Computed values

At the PET-MAD-S 1.6 (machine-learned potential) level, a (10-10)-oriented C14 Mg2Sr surface (P6_3/mmc) (16.8 Å slab) shows a surface energy of 0.58 J/m².

At the DFT (PBE) level, a (11-20)-oriented MgSSnTe surface (R3m) (6.1 Å slab) (remark: doubtful: it includes the strain energy of another functional's geometry) shows a surface energy of 0.23 J/m².

At the DFT-LDA level, CoNi2Si6 (Immm) (remark: doubtful: it includes the strain energy of another functional's geometry) shows an energy of formation of -0.46 eV per atom.

At the DFT-LDA level, a (111)-oriented AuCu3-type In3Sc surface (5.1 Å slab) (remark: doubtful) shows a density of states within about 0.2 eV of the Fermi level of 1.006 states/eV per atom.

According to DFT (PBEsol), the (110) surface of BeCo (Pm-3m) (11.0 Å film) has a density of states within about 0.2 eV of the Fermi level of 1.046 states/eV per atom, a spin polarisation near the Fermi level of -53.90 % and a largest spin moment on one atom of 0.950 μB.

According to DFT (PBE), Ni3P2Cl2 (C2/m) has a density of states within about 0.2 eV of the Fermi level of 0.477 states/eV per atom, a shear modulus (Hill average) of 31.77 GPa, a Young's modulus (Hill average) of 84.21 GPa, a Poisson's ratio (Hill average) of 0.325, a longitudinal speed of sound in a polycrystal of 5.070 km/s and a transverse speed of sound in a polycrystal of 2.579 km/s.

At the DFT (PBEsol) level, the (100) surface of TaWO4 (Cmmm) (7.0 Å film) shows a density of states within about 0.2 eV of the Fermi level of 0.676 states/eV per atom.

At the PET-MAD-S 1.6 (machine-learned potential) level, AlAs6Ga3Sc2 (P31m) shows an energy of formation of -0.62 eV per atom.

At the DFT (PBEsol) level, N2Nb3P2Ta (Pm) shows a volume of 13.2 Å³ per atom.

According to SevenNet-l3i5 (machine-learned potential), GeNiRuSi (P2_1) (remark: without LO-TO splitting) has a top optical phonon of 355 cm⁻¹.

At the DFT (PBEsol) level, the (001) surface of YNbO4 (P21) (10.6 Å film) shows an ionization potential of 3.56 eV.

At the DFT (PBEsol) level, As5Ga4In3P2 (R3m) shows an energy of formation of -0.24 eV per atom.

According to SCAN, a (110)-oriented Si surface (7.7 Å slab, dangling bonds saturated with H) has an ionization potential of 4.96 eV.

According to EAM (force field), a (110)-oriented MoSi2-type AlAu2 surface (7.0 Å slab) has a surface energy of 0.91 J/m².

According to PBE0, HfO4Ti (P2/c) has a theoretical band gap of 5.27 eV. In experiments on HfO4Ti (orthorhombic, Pbcn), the optical gap is 3.42 eV (film, annealed, indirect allowed transition, XPS Hf:Ti 0.38:0.62, optical absorption).

At the revTPSS level, As3NSi3 (P6_3/m) shows a mean electron mass of 0.29 electron masses.

According to DFT (PBE), a (010)-oriented OPTa surface (P2_1/c) (5.7 Å slab) has an electron affinity of 4.67 eV.

At the DFT-LDA level, Br substituting for Te (next to 3 Sb) in InSbTe3 (R3m) (4.76% Br) shows a density of states within about 0.4 eV of the Fermi level of 0.277 states/eV per atom.

At the DFT (PBE) level, a (100)-oriented AsGa3Sb2 surface (Imm2) (6.4 Å slab) shows a theoretical smallest direct gap of 0.657 eV.

According to DFT-LDA, a boron dopant on a carbon site (site 4 of 5) in CGe (P3m1) (1-in-20 replacement) has a theoretical widest gap near the Fermi level of 1.720 eV and a theoretical gap between filled and empty levels of 0.000 eV.

According to PBE+D3(BJ), PtS2 (P-3m1) has a lowest optical phonon at the zone centre (negative if imaginary) of 293.0 cm⁻¹.

According to WC, an atomically thin sheet of PtSe2 has a theoretical widest gap near the Fermi level of 1.399 eV and a theoretical gap between filled and empty levels of 1.399 eV.

According to DFT (PBEsol), Nb2O8TiW (Pm) has a volume of 11.2 Å³ per atom.

At the DFT (PBE) level, a neutral nitrogen monovacancy (site 1 of 8) in GeN8Si4Sn (Pm) (28-atom supercell, elemental reference states) (remark: doubtful: it includes the strain energy of another functional's geometry) shows a defect formation energy of 1.97 eV.

At the DFT (PBEsol) level, an antimony dopant on a ruthenium site in O2Ru (I4_1/amd) (with 25% antimony) shows a density of states within about 0.4 eV of the Fermi level of 0.591 states/eV per atom.

According to PET-OMAD-S (machine-learned potential), S8SiSn3 (C2) has a volume of 26.3 Å³ per atom.

At the DFT (PBEsol) level, CrSb2Ti (P-3m1) shows an energy of formation of -0.19 eV per atom.

At the DFT (PBE) level, Ge2Si2TaZr3 (Fmmm) (remark: doubtful: the cell and its end members may not have kept one structure) shows an energy of mixing from Zr2SiGe and Ta2SiGe in the Pmmm structure of 13.96 meV/atom.

According to DFT (PBEsol), LiSr3IrO6 (R-3c) has a density of states within about 0.4 eV of the Fermi level of 0.375 states/eV per atom, a spin polarisation near the Fermi level of -55.14 % and a largest spin moment on one atom of 0.806 μB.

At the DFT-LDA level, a neutral germanium monovacancy in tetragonal GeO2 (periodic cell with 24 atoms) (remark: doubtful: the moment doesn't fit the electron count, so bands are partly filled on this k-mesh) shows a net spin moment of the cell of 3.656 μB and a largest spin moment on one atom of 0.355 μB.

According to DFT (PBE), a neutral Sc vacancy (site 2 of 2) in Y2Sc3AlN6 (C2/m) (36-atom cell) has a theoretical widest gap near the Fermi level of 0.684 eV and a theoretical gap between filled and empty levels of 0.000 eV.

According to DFT (PBEsol), a (001)-oriented Co3Cu2 surface (C2/m) (7.9 Å slab) has a work function of 4.50 eV.